Simulation summary

FeAl5 (Pmma), (001) surface, 6.9 Å film by DFT-HSE06 -> theoretical band-gap energy 0.00 eV
Ga3CuGd (I4mm, no. 107), (1 0 0) surface, film 4.1 angstroms in thickness by HSE12 -> theoretical band-gap energy 0.00 eV
NiSrF4 (Cmc2_1, no. 36), (0 1 0) surface, film 14.3 angstroms in thickness by DFT-r2SCAN (remark: not the ground state) -> theoretical band-gap energy 2.66 eV
NiMgO3 (R-3, no. 148) by DFT-HSE06 -> theoretical band-gap energy 3.10 eV
AuCd2GaO4 (Aem2) by SCAN+rVV10 -> theoretical band-gap energy 0.00 eV
Zn4STe3 (Cm) by HLE17 -> theoretical band-gap energy 1.36 eV
In4GaP5 (I-4m2), (100) surface, 4.1 Å film by DFT-r2SCAN -> theoretical band-gap energy 1.75 eV [lab value: bulk Ga0.2In0.8P (alloy, F-43m): band gap = 1.54 eV (single crystal, 300 K, direct, absorption)]
AlMn, thin film exposing the (100) face, slab thickness of about 8 Å, indexed in the ordered cell, Al atoms nearest the surface replaced with Ga by DFT-HSE06 -> theoretical band-gap energy 0.00 eV
Ru2WNbTa2 (Cmmm, no. 65), (1 0 0) surface, film 8.9 angstroms in thickness by DFT-r2SCAN -> theoretical band-gap energy 0.00 eV
Rh5Hf4Sc (P4/mmm, no. 123), (1 0 1) surface, film 9.5 angstroms in thickness by DFT-HSE06 -> theoretical band-gap energy 0.00 eV
Sn3Pd2Y3 (P-62m, no. 189), (10-10) surface, film 19.6 angstroms in thickness by DFT-r2SCAN -> theoretical band-gap energy 0.00 eV
Ti2GeSi3 (Pmm2, no. 25), (1 1 0) surface, film 9.0 angstroms in thickness by DFT-HSE06 -> theoretical band-gap energy 0.00 eV
BaMgAuAg (R3m), (11-20) surface, 4.7 Å film by r²SCAN+SOC -> theoretical band-gap energy 0.00 eV
Mg2SeTe (P3m1), (11-20) surface, 6.6 Å film by DFT-r2SCAN -> theoretical band-gap energy 3.16 eV
Ni2MoGe3 (Pmc21), (110) surface, 9.8 Å film by DFT-PBEsol -> theoretical band-gap energy 0.00 eV
Pt2YBa (P4/mmm, no. 123) by PBEsol+SOC -> theoretical band-gap energy 0.00 eV
Al3PtCo2, thin film exposing the (110) face, thickness: approx. 8 Å, indexing: ordered cell by DFT-r2SCAN -> theoretical band-gap energy 0.00 eV
Ni5Pd4Fe4, thin film exposing the (100) face, slab thickness of about 9 Å, indexed in the ordered cell, Fe atoms nearest the surface replaced with Pt by HISS -> theoretical band-gap energy 0.00 eV
AlIrTcTa (F-43m, no. 216), (1 1 0) surface, film 13.1 angstroms in thickness by rev-vdW-DF2 -> theoretical band-gap energy 0.00 eV
V3Cr4 (R3m), (11-20) surface, 8.1 Å film by DFT-PBEsol -> theoretical band-gap energy 0.00 eV
Ag3Zr2 (I4/mmm, no. 139), (1 1 0) surface, film 7.1 angstroms in thickness by DFT (LDA) -> theoretical band-gap energy 0.00 eV
Mo6TaNb2 (C2/m, no. 12) by DFT-r2SCAN -> theoretical band-gap energy 0.00 eV
CuCdTi4 (Pmmn, no. 59) by DFT-HSE06 -> theoretical band-gap energy 0.00 eV
CrTi3N4 (Cmmm, no. 65) by DFT-HSE06 (remark: doubtful) -> theoretical band-gap energy 0.00 eV
MoW8Ir3Pt3Al9 (P1) by DFT-HSE06 (remark: doubtful: the cell isn't fully relaxed) -> theoretical band-gap energy 0.00 eV
Zr3MgN4 (I4/mmm, no. 139), (1 0 0) surface, film 4.5 angstroms in thickness by DFT-HSE06 -> theoretical band-gap energy 0.00 eV
Fr2TeS2 (Cmc21) by TASK -> theoretical band-gap energy 2.14 eV
MnMg4STe4 (I-4, no. 82) by HISS -> theoretical band-gap energy 3.22 eV
Pd3V2S8 (P-3m1) by r²SCAN+D3(BJ)-ATM -> theoretical band-gap energy 1.07 eV
AlCuPd2 (Pmmm, no. 47) by HSEsol -> theoretical band-gap energy 0.00 eV
CuSr2O2ClBr (I4mm, no. 107), (1 0 0) surface, film 7.9 angstroms in thickness by DFT-r2SCAN -> theoretical band-gap energy 0.00 eV
Au8Ge (I4/mmm, no. 139), (1 1 0) surface, film 12.3 angstroms in thickness by HSE03 -> theoretical band-gap energy 0.00 eV